Calculated properties

SevenNet-l3i5 (machine-learned potential) run on Cu2GaN2I (I-4m2) (remark: without LO-TO splitting) finished: highest optical phonon frequency at Γ = 409 cm^-1
PET-OMat-S (machine-learned potential) run on MoRu2Ni (P-6m2) finished: elastic constant C44 = 96.61 GPa, Poisson's ratio ν_H in the Hill approximation = 0.314, speed of sound (longitudinal, polycrystalline) = 5.937 km s⁻¹, polycrystalline shear wave velocity = 3.095 km s⁻¹, Debye temperature (elastic) = 431.3 K
MACE-MPA-0+D3(BJ) (machine-learned potential) run on Ti3AlN (Pm-3m) (remark: without LO-TO splitting) finished: highest optical phonon frequency at Γ = 531 cm^-1
GGA-PBE run on AgInCr2O8 (I-4), -0.8% biaxial strain in the (001) plane (remark: doubtful) finished: unit cell dimension a = 4.920 Å, c lattice constant = 11.78 Å, ρ_calc = 5.296 g/cc, average nearest-neighbor distance = 1.784 Å, shortest Ag–neighbor distance in the first coordination shell = 2.396 Å, maximum first-shell Ag–neighbour separation r_max = 2.541 Å